Calculated properties

When the reaction Si3H8* → SiH3SiH2* + SiH3* on Co/Si-terminated CoSi(100) precovered with 1.9 (EtCp) per nm² (1.56 nm² cell) is calculated with harmonic transition-state theory on rev-vdW-DF2 (remark: this method missed its lab check on clean surfaces' barriers), the 300 °C reverse rate constant per site at unit coverages, log10(k/s⁻¹) is 0.0 and the log10 γ (reaction probability per gas-phase collision with the surface, no blocking by the layer, 300 °C) is 0.0.
We ran DD-PBE0 on HSE06 geometries on Ca on Hf's site next to S on O's site in monoclinic HfO2 (space group P21/c) (charge +1, spin 1/2, on the O site with 3 Hf at a mean 2.08 Å, about C1 symmetry, nucleus: O with 1 S at 1.64 Å, 2 Hf at 2.19 to 2.26 Å and 1 Ca at 2.38 Å, 1.64 Å from the atom with the most spin) (remark: this charge is never the stable one) and found that its ¹⁷O hyperfine coupling (A_xx + A_yy + A_zz)/3 is -20.1 MHz, its uniaxial hyperfine constant b of the oxygen-17 nucleus (A∥ = a + 2b) is -26.0 MHz, its ¹⁷O nuclear quadrupole coupling e²Qq/h is -8.23 MHz and its ∫(ρ↑ − ρ↓) dV over the atom's Voronoi cell is 0.142 electrons.
When C incorporated on the Al sublattice (CAl) in sapphire (aluminum oxide) (net spin 0 μB at charge +1 and 1 μB at charge 0) is calculated with HSE06 + one-dimensional multiphonon theory (remark: such values missed their lab check badly, and real capture can be far faster), the direct MPE hole capture cross section at 300 K (initial charge 0) is 4.1e-21 cm², the direct MPE hole capture cross section at 150 K (initial charge 0) is 3.2e-21 cm², the direct MPE hole capture cross section at 450 K (initial charge 0) is 1.2e-20 cm², the nonradiative hole capture coefficient at 300 K, direct multiphonon emission, for a centre initially in charge state 0 is 3.3e-14 cm³/s and the activation energy of the hole capture cross section near 300 K for charge state 0 is 0.04 eV.
We ran DFT-r2SCAN on a Mg–Ti defect pair (MgSi–TiSi) in 4H-silicon carbide (in its lowest form at each charge) (remark: not checked against measurements) and found that its lowest principal value of the defect elastic dipole, q = -2, Fermi energy at the valence-band maximum (expansion positive) is 14.1 eV, its middle eigenvalue of the elastic dipole tensor, charge state -2, E_F at the valence band maximum (positive for lattice expansion) is 19.3 eV and its most positive principal value of the elastic dipole tensor for charge state -2, Fermi level pinned at the VBM (positive for an expansive defect) is 22.9 eV.
We ran LAK on r2SCAN geometries on a Zn atom (bonded to 4 O; 3.11 Å from the defect) at interstitial H (charge -1; as H on metal; nearest metals Zn at 1.6 Å, In at 2.2 Å, Zn at 2.4 Å, In at 3.1 Å and Zn at 3.1 Å) in amorphous In-Zn oxide (In:Zn = 1:2) (remark: such values missed their lab check; a learned potential made the glass; usually not the lowest form at this charge) and found that its QCC C_Q for Zn-67 is 25.8 MHz.
When As incorporated on the N sublattice (AsN) in c-boron nitride (neutral) is calculated with r2SCAN + T-matrix (remark: not checked against measurements), the minimum resonant phonon-scattering frequency, sharp or broad, from the phase shifts δ(ω) is 8.7 THz.
When the reaction Ru(CH3)Cp(CO)2* → Ru(CH3)(CO)2* + (Cp)* on Ru(0001) is calculated with harmonic transition-state theory on r2SCAN+rVV10//rev-vdW-DF2 (remark: the same calculation in rev-vdW-DF2 missed its lab check on barriers; a ligand is bound by another atom than usual; it probably has a faster way to split; DFT didn't follow the whole path), the 300 °C reverse rate constant per site at unit coverages, log10(k/s⁻¹) is -4.6.
We ran DFT-PBEsol on the band of the Si-O stretch of OH bonded to Si (one mode per cell) at the reacting site after the step O-H* + SiMe3(NMe2) → O-SiMe3* + HNMe2 on β-Si₃N₄(0001) with OH and NH coverages of 6.0 and 6.0 nm⁻² (1.5 nm² cell) (remark: such values missed their lab check in r2SCAN+rVV10; the product may have lower forms) and found that its vibrational frequency in the harmonic approximation is 906 1/cm.
When the decomposition of surface-bound HCHO to surface-bound CH₂ and O on Mo(110) with 1.7 coadsorbed C₆H₆ per nm² (1.75 nm² cell) is calculated with RPBE//rev-vdW-DF2, the forward barrier E_a,fwd, referenced to the adsorbed reactant is 0.52 eV and the E_a,rev (from separately adsorbed products) is 2.06 eV.
When an O atom (bonded to 2 Ga and 1 Zn; 2.84 Å from the defect) at an O vacancy holding one H (charge +1; as H on metal; the missing O was bonded to 1 Ga and 2 Zn; nearest metals Zn at 2.0 Å, Ga at 2.1 Å, Zn at 2.3 Å, Ga at 2.9 Å and Ga at 3.2 Å) in amorphous Ga-Zn-O with Ga:Zn = 1:1 is calculated with DFT-r2SCAN (remark: not checked against measurements; a learned potential made the glass; without the cell's charged background, about 0.2 eV higher per unit of positive charge; with the core hole its sign may differ), the O 1s XPS binding energy shift (initial-state approximation) referenced to the mean of all O sites in the defect-free film is 0.30 eV and the ΔE_B(O 1s, initial state) with respect to the same site in the defect-free cell is 0.19 eV.
We ran r2SCAN-D4//ωB97X-D3(BJ) on gaseous Ir(HCOO)Cl2 (remark: the singlet is spin-contaminated, so the true gap may be twice this; strong spin-orbit coupling is left out) and found that its singlet–triplet energy difference (singlet minus triplet) is 32.2 kJ mol⁻¹.
When layered hexagonal AlN co-doped with 16.7 cat% Mg and 16.7 cat% Ti, held flat (clamped to the wurtzite phase's (0001) plane at +1% biaxial strain, one quasi-random Al32Mg8Ti8N48 cell) is calculated with HSE06 on r2SCAN+rVV10 geometries (remark: not checked against measurements), the total energy relative to the wurtzite-structure film is 186.7 meV per formula unit.
When one impact of a neutral 25 eV Kr atom on clean Si(100)-p(2×2) asymmetric-dimer surface after addition of 10.2 Cl/nm² (incident along the normal, aimed at a point 0.1 Å from the highest Si atom, on a line that passes 1.85 Å from Cl 1.0 Å above the top and 0.10 Å from Si at the top, slab at 0 K, depths below the host's highest atom, negative above it) is calculated with r2SCAN molecular dynamics (remark: one trajectory, not a mean), the substrate kinetic energy E_k at 1.3 fs is 0.00 eV, the substrate kinetic energy E_k at 9.8 fs is 0.00 eV, the substrate kinetic energy E_k at 18.5 fs is 0.02 eV, the substrate kinetic energy E_k at 27.4 fs is 0.33 eV, the substrate kinetic energy E_k at 37.8 fs is 3.38 eV and the substrate kinetic energy E_k at 43.2 fs is 7.42 eV.
We ran TASK on interstitial O near a-SiO₂ on a-InGaZnO₄, model 2 (0.4 Å into the amorphous SiO2 from interface 2, bonded to 2 O at charge +2, bonded to 1 Si + 2 Zn at charge -2) (remark: one site in one model; includes a wider rearrangement of the stack; the same calculation in HSE06 missed its lab check) and found that its E_t − E_v (0/-1), a-InGaZnO₄ is 0.04 eV.
We ran DFT-r2SCAN on W GB diffusion, Σ5 (001) twist boundary in fcc Rh (remark: this method missed its lab check) and found that its E_segr vs the solute in its ground-state site in bulk Rh (<0 = bound) is -0.17 eV.
When an In atom (bonded to 5 O; 3.76 Å from the defect) at an O vacancy (charge +2; the missing O was bonded to 1 In, 1 Ga and 1 Zn; nearest metals In at 2.2 Å, Ga at 2.3 Å, Zn at 2.4 Å, Zn at 3.2 Å and Zn at 3.3 Å) in amorphous In-Ga-Zn oxide (In:Ga:Zn = 1:1:2) is calculated with HSE06 on r2SCAN geometries (remark: such values missed their lab check, which had only other elements; a learned potential made the glass), the nuclear quadrupole interaction constant C_Q(¹¹⁵In) is 204 MHz.
When Au incorporated on the Zn sublattice (AuZn) in zincite (zinc oxide) (in its lowest form at each charge) is calculated with DFT-r2SCAN (remark: not checked against measurements), the defect relaxation volume in charge state -1 at E_F = E_VBM is 8.0 Å³, the relaxation volume (charge state -1, electron reservoir at the CBM) is 6.3 Å³, the change in formation energy per unit tensile biaxial strain in the (001) plane for charge state -1 with the Fermi level at the valence band maximum is -85 meV/%, the minimum ∂E_form/∂ε over orientations, uniaxial tension along [100] with lateral relaxation, charge state -1, Fermi level at E_v is -32 meV/% and the maximum strain derivative of the defect formation energy over orientations, uniaxial tension along [100], charge state -1, Fermi level at the VBM is -18 meV/%.
We ran LAK on r2SCAN geometries on an O atom (bonded to 3 In and 1 Ga; 3.15 Å from the defect) at an O vacancy (charge +2; the missing O was bonded to 2 In and 2 Ga; nearest metals In at 2.1 Å, Ga at 2.2 Å, In at 2.2 Å, Ga at 2.5 Å and Ga at 3.7 Å) in amorphous In-Ga-O with In:Ga = 2:1 (remark: such values missed their lab check; a learned potential made the glass) and found that its nuclear quadrupole coupling constant C_Q of ¹⁷O is 1.87 MHz.
We ran r2SCAN+rVV10 on the etch step *SnF + *O + HF(g) + H2O(g) → *SnF-F + *O-H + H2O(g), where F is shared with Sn and Sn (HF splitting its H-F bond over SnF and O, with H2O as the proton's relay) on rutile-type SnO₂(110) fluorinated to 4.7 terminal F and 4.7 bridging F per square nanometer (1.29 nm² cell) (remark: not checked against measurements; a barrierless path may exist; a higher saddle may lie on the way; sensitive to the slab's thickness; the products lie above the transition state; the saddle covers only a later part of the step) and found that its activation energy from the initial state is 0.17 eV and its relative energy of the transition state, with the separated reactants as zero is -1.15 eV.
We ran harmonic transition-state theory on RPBE//rev-vdW-DF2 on the reaction CHCCH(CH)O* → CHCHO* + CHC* on Ir(100) and found that its log10 of the forward rate constant in s⁻¹ at 200 °C is 7.9, its log10 of the forward rate constant in s⁻¹ at 300 °C is 8.9, its log10 of the forward rate constant in s⁻¹ at 400 °C is 9.6 and its 300 °C reverse rate constant per site at unit coverages, log10(k/s⁻¹) is 1.0.
When an O atom (bonded to 4 Zn at 1.89 to 2.04 Å) in amorphous Ga-Zn-O with Ga:Zn = 1:5 (defect-free, quenched sample 4) is calculated with LAK on r2SCAN geometries (remark: such values missed their lab check; a learned potential made the glass), the nuclear quadrupole coupling constant C_Q of ¹⁷O is 1.83 MHz.
We ran RPBE on a single O adatom on the Cu(110) surface (remark: the same calculation in r2SCAN+rVV10 missed its lab check on barriers) and found that its surface migration energy by the hopping mechanism, easiest direction is 0.205 eV and its activation energy for adatom hopping in the second easiest direction is 0.275 eV.
When a Ga–Sn defect pair (GaSi–SnSi) in alpha-quartz silica (in its lowest form at each charge) is calculated with DD-r2SCAN (remark: the pair may not be bound; not checked against measurements), the lowest principal value of the defect elastic dipole, q = -1, Fermi energy at the valence-band maximum (expansion positive) is 1.1 eV, the middle eigenvalue of the elastic dipole tensor, charge state -1, E_F at the valence band maximum (positive for lattice expansion) is 4.7 eV and the most positive principal value of the elastic dipole tensor for charge state -1, Fermi level pinned at the VBM (positive for an expansive defect) is 10.1 eV.
When an O atom (bonded to 2 Hf at 1.97 Å with an angle of 148°; 1.0 Å from the defect's centre; 2.6 Å into the amorphous HfO2 from the interface) at an O vacancy (charge +2; 2.7 Å into the amorphous HfO2 from the interface) in a stack of HfO2 on Si(001) is calculated with PBEsol ΔSCF on HSE06 geometries (remark: atoms' shifts narrowly missed their lab check; one small model of the interface; includes a wider rearrangement of the stack; atoms move off their sites), the O 1s binding energy shift with respect to the same atom without the defect is 0.37 eV, the initial-state contribution to the O 1s core-level shift relative to the same atom without the defect is 0.40 eV and the final-state contribution to the O 1s core-level shift relative to the same atom without the defect is -0.03 eV.